Calculated properties

[r2SCAN meta-GGA] hafnium silicate [I4_1/amd, #141], P_Si–V_O complex, defect charge of -3: atoms-in-molecules (AIM) charge of one oxygen atom 1.5 Å from the defect's center = -1.39 e, atoms-in-molecules (AIM) charge of one oxygen atom 2.1 Å from the defect's center = -1.18 e, atoms-in-molecules (AIM) charge of one oxygen atom 2.2 Å from the defect's center = -1.18 e, atoms-in-molecules (AIM) charge of one hafnium atom 2.6 Å from the defect's center = 2.54 e, atoms-in-molecules (AIM) charge of one hafnium atom 3.0 Å from the defect's center = 2.44 e, atoms-in-molecules (AIM) charge of one hafnium atom 3.1 Å from the defect's center = 2.70 e
[rev-vdW-DF2 on r2SCAN+rVV10 geometries] amorphous SiO2 (low density), reaction Si-O + HCl → Si-Cl + H-O of one molecule with one Si-O bond, one bond selected for low E_TS, r = 1.62 Å, CN(attacked Si) = 4 O, CN(leaving O) = 2 Si, θ(Si–O–Si) = 123° (remark: the same calculation in r2SCAN+rVV10 missed its lab check on reaction energies; the glass is a bond-switching model; the attacked bond doesn't fully break): Δ_rE relative to the infinitely separated molecule and glass, negative if exoergic = 0.42 eV
[DFT (PBEsol)] OH-terminated amorphous InGaZnO4 (6.9 OH nm⁻²), band of the O-H stretch of hydrogen-bonded OH bonded to Ga and In (the lower in wavenumber of 2 such; one mode per cell) at the reacting site after the step O-H* + MoO2Cl2 → O-MoO2Cl* + HCl, slab model with a cell area of 1.2 nm² (remark: not checked against measurements; one small patch, and a learned potential made the glass; the product may have lower forms): infrared intensity I_⊥ (per cell, field perpendicular to the surface plane) = 16 km/mol
[RPBE + harmonic transition-state theory on rescaled r2SCAN geometries and vibrations] iridium monosilicide [Pnma, #62], Br_i diffusion, Br on the Si site with that atom kicked out in the ground state, along the fastest diffusion direction, [010], HBr and H2 at 1 bar each, assuming a dilute solution and no compound formation (remark: not checked against measurements; the lowest interstitial has a host atom off its site, which may take a high barrier to reach; the small cell strains the interstitial, raising its energy; the small cell strains the saddle, raising its energy): log10 P (permeability in atoms/m/s, T = 100 °C) = -86.0, log10 P (permeability in atoms/m/s, T = 400 °C) = -40.2, log10 P (permeability in atoms/m/s, T = 800 °C) = -18.8
[PW6B95-D3(BJ)//ωB97X-D3(BJ)] reactant complex of the gas-phase protolysis Ti(N(CH3)2)2Cl2 + CH3OH → Ti(N(CH3)2)2(CH3O)Cl + HCl, singlet spin state (remark: not checked against measurements): enthalpy change from the free reactants at 298 K = -38.4 kJ mol⁻¹
[RPBE on rescaled r2SCAN geometries] Pt [Fm-3m], interstitial I, most stable site, I taken from I2 gas (remark: not checked against measurements; run without spin, though r2SCAN would give the crystal moments; the small cell strains the interstitial, raising its energy): solution energy E_sol excluding zero-point energy = 7.11 eV, E_sol incl. r2SCAN ZPE = 7.14 eV
[rev-vdW-DF2] reaction Hf(CH3)2(Cp)* → Hf(CH3)2* + (Cp)* on Si-terminated HfSi(210) (axes b < c < a) (remark: DFT didn't follow the whole path): transition-state Hf–C bond length for the bond being broken = 3.40 Å, ν_imag of the transition state (magnitude, slab frozen) = 67 1/cm, Q_ads^TS (Bader, net) = -0.41 e, zero-point energy correction to the forward activation energy = -0.10 eV
[HSE06 on r2SCAN geometries] amorphous indium gallium zinc oxide with an atomic ratio of In:Ga:Zn = 5:1:6, O atom (bonded to 3 In and 1 Zn; 3.06 Å from the defect) at an O vacancy holding one H (charge -1; as H on metal; the missing O was bonded to 2 In and 2 Zn; nearest metals Zn at 1.8 Å, In at 1.9 Å, In at 1.9 Å, Zn at 2.5 Å and Zn at 3.1 Å) (remark: such values missed their lab check; a learned potential made the glass; the structure isn't a minimum in HSE06; metals trap two of the electrons, and in HSE06 such forms are almost never as stable as charge +1): C_Q (e²qQ/h) of ¹⁷O = -2.18 MHz
[r2SCAN on r2SCAN+rVV10 geometries] unsupported (-111) nanosheet comprising 6 cationic layers of m-ZrO2 (P21/c), with 2 H2O taken up on each face, doped with 2 N for O and 1 O vacancy per 44 Å² cell, dopants in the outermost cation layer (remark: not checked against measurements; sensitive to the arrangement of H): change in the vacuum level difference across the slab relative to the undoped slab (surface closer to the dopants minus surface farther away) = -0.84 eV
[transition-state theory on HSE06-D3(BJ)//r2SCAN+rVV10] Ge(100)-(2×1), with one OH and one H on each dimer, and every OH on the same side of the row, reaction O-H* + ZnEt2 → O-ZnEt* + C2H6 (first ligand exchange), 1.28 nm² cell (remark: r2SCAN+rVV10 missed its lab check on barriers): log10 k_ads→TS (k in s⁻¹) at 100 °C = 2.9, log10 k_ads→TS (k in s⁻¹) at 200 °C = 4.9, log10 k_ads→TS (k in s⁻¹) at 300 °C = 6.1, log10 k_ads→TS (k in s⁻¹) at 400 °C = 7.0
[binary-encounter-Bethe (BEB) theory on Hartree-Fock orbitals with an ωB97M-V threshold] gaseous Ga(OEt)2, name: diethoxogallium (remark: this method missed its lab check): maximum total ionisation cross section by electron impact = 16.3 Å²
[optB88-vdW//rev-vdW-DF2] Ti5Si3 deposition via 5 TiF4(g) + 13 SiH3CH3(g) → Ti5Si3(s) + 10 SiH2F2(g) + 3 H2(g) + 13 CH4(g) (remark: this method missed its lab check, putting depositions too far uphill): reaction energy (electronic) = -5.38 eV, Gibbs free energy of reaction at 200 °C and 1 bar partial pressure of each gas = -8.23 eV, Gibbs free energy of reaction at 300 °C and 1 bar partial pressure of each gas = -8.96 eV, Gibbs free energy of reaction at 400 °C and 1 bar partial pressure of each gas = -9.69 eV
[r2SCAN meta-GGA] extra Mn atom in porous OSG (SiCOH) with CH3:Si = 2:3, charge +1 e, most stable site in each amorphous cell, cell-averaged (remark: the glass is a bond-switching model): Bader charge on the Mn atom = 0.89 e, total magnetic moment = 6 μB
[HSE06 on r2SCAN geometries] amorphous indium gallium zinc oxide with an atomic ratio of In:Ga:Zn = 2:2:1, Ga atom (bonded to 4 O; 3.81 Å from the defect) at interstitial H (charge +1; as a hydroxyl; nearest metals In at 2.7 Å, Zn at 2.9 Å, In at 3.0 Å, Zn at 3.0 Å and In at 3.0 Å) (remark: such values missed their lab check; a learned potential made the glass; includes a lasting rearrangement of the glass; the sign means little, as η is near 1): gallium-71 quadrupolar coupling C_Q = 16.4 MHz
[HSE06 ΔSCF on r2SCAN+rVV10 geometries] SnO2(110) (rutile), hydroxylated, with 4.7 terminal OH/nm² and 4.7 bridging OH/nm², O atom (in CHO2; bonded to C, and to Sn of the surface) of the adsorbed product of the step OH* + HCOOH → O2CH* + H2O, adsorbed at an areal density of 0.78/nm² (remark: not checked against measurements; the product may have lower forms): chemical shift ΔE_b of the oxygen 1s binding energy relative to oxygen bonded to carbon in HCOOH vapour = -1.46 eV
[r2SCAN meta-GGA] zirconium diboride [P6/mmm, #191], Mg_i diffusion: net Bader charge of the Mg atom in the transition state = 1.47 e, magnetic moment of Mg at the transition state = 0 μB, saddle-point relaxation volume = 19.1 Å^3, shortest Mg-Zr interatomic distance at the saddle point = 2.11 Å, shortest Mg-B interatomic distance at the saddle point = 2.12 Å
[r2SCAN+rVV10] NH2 on clean tetragonal SrTiO3(001) with an outermost SrO layer, molecular adsorption, coverage 0.83 nm⁻² (remark: the real surface's reconstruction is left out): sum of the net atomic Bader charges over the adsorbate = -0.25 e, ΔE_vac on adsorption = 0.19 eV, adsorbate magnetic moment, Hirshfeld spin analysis, magnitude = 0.68 μB
[HSE06 on r2SCAN geometries] silicon carbide [P6_3mc, #186], Mo dopant on the Si sublattice at the C core of the 90° Shockley partial on the basal plane, 4H polytype, Burgers vector 1/3⟨1-100⟩, line along ⟨11-20⟩, glide plane (0001), core structure: glide set, with the single-period reconstruction, one defect per 12.3 Å of line (remark: the same calculation in r2SCAN missed its lab check in Si; the clean core has a lower form, which was corrected for): defect–dislocation binding energy at E_F = E_V + 0.51 eV, positive for attraction = 1.61 eV, defect–dislocation binding energy at E_F = E_V + 2.61 eV, positive for attraction = 2.22 eV
[transition-state theory on rev-vdW-DF2//r2SCAN+rVV10] hydroxylated anatase TiO2(001) surface with a terminal OH density of 4.7 nm⁻², reaction O-H* + TiI4 → O-TiI3* + HI (first ligand exchange), 1.28 nm² simulation cell (remark: r2SCAN+rVV10 missed its lab check on barriers; a lower path may exist; the products lie above the transition state; the saddle may be that of another motion): common logarithm of the rate constant in s⁻¹ for going from an intermediate over the barrier at 300 °C = 5.7, common logarithm of the rate constant in s⁻¹ for going from an intermediate over the barrier at 400 °C = 6.9
[r2SCAN+rVV10] acetic acid adsorbed on β-Si3N4(0001) with 6.0 Cl and 6.0 NH per nm², molecular adsorption, coverage 0.67 nm⁻² (remark: not checked against measurements): E_ads (negative for stable adsorption) = -0.30 eV
[rev-vdW-DF2] WCl5 adsorbed on bare Ta(110), coverage 0.81 per nm², intact (remark: the same calculation in r2SCAN+rVV10 missed its lab check; at best metastable, as a reacted form is lower in r2SCAN+rVV10): E_ads (negative for stable adsorption) = -6.95 eV
[HSE06-D3(BJ)//r2SCAN+rVV10] Si(110), with one H on each top Si atom, reaction Si-H* + InMe3 → Si-InMe2* + CH4 (ligand exchange on a hydrogen-ended surface), 1.25 nm² cell (remark: its k-points omit Γ, so the gap may be too wide): calculated E_LUMO − E_HOMO of the thin slab before the step (surface states counted) = 2.51 eV, highest occupied level of the slab relative to the vacuum level before the reaction = -5.54 eV, lowest unoccupied orbital energy of the unreacted slab on the vacuum scale = -3.03 eV, calculated band gap E_g of the thin slab with surface states at the transition-state geometry = 2.41 eV, calculated band gap of the thin slab after the reaction step (surface states included, any gas-phase product removed) = 2.46 eV, E_HOMO (slab, vs. vacuum, after reaction, any gas product removed) = -5.42 eV
[HISS] wurtzite gallium nitride, O_N–H_i complex, spin magnetic moments of 1 and 0 μB in charge states +1 and 0, respectively, metastable in charge state 0 (remark: one charge is never the lowest (negative U); the pair isn't bound at some charges; such values missed their lab check): emission linewidth at 0 K for hole capture by the 0 charge state = 0.48 eV
[optB88-vdW//rev-vdW-DF2] the reaction acac* + HCOOH* → Hacac* + HCOO* on Rh(100), Hacac: acetylacetone (enol), acac: acetylacetonate (remark: the same calculation in rev-vdW-DF2 missed its lab check; a lower minimum lies just before the saddle; the top lies below the separated reactants or products): activation barrier from reactants adsorbed at infinite separation = -0.14 eV